Task: estimate the TASK result for N on As's site with added H near the interface of Al2O3 on As-terminated In0.5Ga0.5As(001) (top interface Al<sub>2</sub>O<sub>3</sub>/In<sub>0.5</sub>Ga<sub>0.5</sub>As(001) with As termination, no. 1, 3.8 Å on the In<sub>0.5</sub>Ga<sub>0.5</sub>As side) (remark: one site in one model; includes a wider rearrangement of the stack; the same calculation in HSE06 missed its lab check).
Answer: transition level above valence band of In0.5Ga0.5As (+1/-1) 0.68 eV